{"compound": "Sc₂BiO₃Cl₃", "space_group": "P31m, #157", "method": "r2SCAN+rVV10", "shear modulus [GPa]": 32, "Young's modulus [GPa]": 86}
{"compound": "BiSn₂Ir₃VTaZr", "space_group": "Cm, #8", "method": "r2SCAN", "shear modulus [GPa]": 66, "Young's modulus [GPa]": 175}